First-principles data

tetragonal Mg2Rh2Sr (P4/mbm), neutral point defect Sr_Mg, 30 atoms per supercell, pure elements as reference | SOGGA (remark: doubtful: it includes the strain energy of another functional's geometry) | E_form 1.07 eV
Mg2ZnCdS3Se (Amm2) | rSCAN | cell volume per atom 23.2 Å³/atom
tetragonal HfIr2Si4TiY4 (I-42m) | SevenNet-0 (machine-learned potential) | polycrystalline transverse sound velocity 1.984 km s⁻¹ | Debye temperature from elastic wave velocities 245.9 K
monoclinic ScNbO4 (scandium niobate) (C2/m), (110) facet, film thickness 7.4 Å | GGA-PBEsol | VBM depth below vacuum 7.06 eV
tetragonal InMgPt(100) surface (I4mm), film thickness 15.6 Å | r2SCAN+SOC | density of states within about 0.2 eV of the Fermi energy 0.259 states/eV per atom
tetragonal Pd4Si3Y2Zn (P-4m2), neutral point defect V_Pd (site 1 of 3), 30 atoms per supercell, pure elements as reference | r²SCAN | E_form 2.18 eV
monoclinic Se4SnV (P2/m) | BEEF-vdW | magnetization M 0.15 μ_B/atom
monoclinic NbPd(100) surface (C2/m), film thickness 18.1 Å | HSE | theoretical band gap E_g 0.00 eV
monoclinic AuCuPdSn4 (P2/m) | r2SCAN+D3(BJ)-ATM (remark: doubtful: it includes the strain energy of another functional's geometry) | enthalpy of formation -0.17 eV per atom
tetragonal InNi5Zn4 (P4/mmm), neutral point defect In_Ni (site 3 of 3), 40 atoms per supercell, pure elements as reference | GGA-PBEsol | E_form 1.45 eV
monoclinic Al4As3InSb2(100) surface (C2), film thickness 14.1 Å | r²SCAN (remark: doubtful: this method may have relaxed the cell to another structure than the given one) | VBM depth below vacuum 5.03 eV
tetragonal Mg5Sc3 (I4/mmm) | MVS | density of states within about 0.2 eV of the Fermi energy 0.730 states/eV per atom
monoclinic S3Se3TiZr2 (Cm), freestanding sheet, layer count 1 | rVV10 | enthalpy of formation -1.31 eV per atom
tetragonal CrN5Ti2Zr2(110) surface (I4mm), film thickness 6.6 Å | HSE (remark: not the ground state; doubtful: it includes the strain energy of another functional's geometry) | surface energy γ 1.13 J m-2
tetragonal In5LaY4 (P4/mmm) | r²SCAN | unit-cell parameter a 3.777 Å | c-axis lattice parameter 19.16 Å
tetragonal CaFeRuSi2 (I-4m2), point defect Cu_Fe, substitution level 1/5 | r²SCAN (remark: doubtful: the average over energy may be far from the value at the Fermi level itself, and can even change the other way) | density of states within about 0.4 eV of the Fermi energy 0.576 states/eV per atom
tetragonal Al4CoRu3 (I4/mmm) | r²SCAN | unit-cell parameter a 4.163 Å | c-axis lattice parameter 11.83 Å | ρ_calc 7.612 g/cm³ | mean nearest-neighbour distance 2.544 Å | minimum nearest-neighbour distance 2.537 Å
tetragonal Sr3Al2O6 (tristrontium aluminate) (I4/mmm), (101) facet, film thickness 11.0 Å | r2SCAN+D4 | VBM depth below vacuum 4.60 eV
In4GaB2As7 (Imm2), neutral B vacancy, 28-atom cell, from the pure elements | HSE (remark: doubtful: it includes the strain energy of another functional's geometry) | E_form 0.58 eV
HfSn4Se10 (P-3m1), I substituting for Se (site 3 of 5), 1 in 30 | rVV10 | theoretical occupied-unoccupied gap 0.000 eV
monoclinic AgF8La2 (C2/m), point defect Ca_La, substitution level 1/6 | optB88-vdW | substitution energy E_sub 3.61 eV
hexagonal GaNTi2 (P6_3/mmc) | r²SCAN | unit-cell parameter a 2.994 Å | c-axis lattice parameter 13.29 Å [experiment: a = 3.004 Å (hexagonal)]
orthorhombic Cl8FH3La4 (Imm2) | HSE06+D3 | average distance between F and its 3 nearest neighbours 2.370 Å
B2 RuAl (Pm-3m), Li substituting for Al, 1 in 16 | HSEsol | density of states within about 0.4 eV of the Fermi energy 0.628 states/eV per atom
Nb5Sn (C2/m), Sb substituting for Sn, 1 in 4 | GGA-PBEsol | density of states within about 0.4 eV of the Fermi energy 0.856 states/eV per atom
tetragonal ordered W0.1Mo0.9(101) surface (P4/mmm), film thickness 9.2 Å | r2SCAN+SOC (remark: doubtful: it includes the strain energy of another functional's geometry) | surface energy γ 3.47 J m-2
orthorhombic N5Nb7Ta (Amm2), neutral point defect V_Nb (site 3 of 4), simulation box of 26 atoms | r2SCAN+SOC | density of states within about 0.4 eV of the Fermi energy 0.460 states/eV per atom
orthorhombic Ag2Au (Immm), point defect Cd_Au, substitution level 1/9 | r2SCAN-L (remark: doubtful: it includes the strain energy of another functional's geometry) | substitution energy E_sub 0.01 eV
trigonal PtSc6Te2 (P31m), neutral point defect V_Te, 27 atoms per supercell, pure elements as reference | SevenNet-l3i5 (machine-learned potential) | E_form 3.22 eV
hexagonal C6Ca (P6_3/mmc), point defect La_Ca, substitution level 1/8 | HSE (remark: doubtful) | substitution energy E_sub -0.59 eV
Sn4S6SeTe (P3m1), Al substituting for Sn (site 4 of 4), 1 in 16 | OFR2 | density of states within about 0.4 eV of the Fermi energy 0.246 states/eV per atom
trigonal C4SiTiW2 (P3m1) | GGA-PBEsol | cell volume per atom 12.1 Å³/atom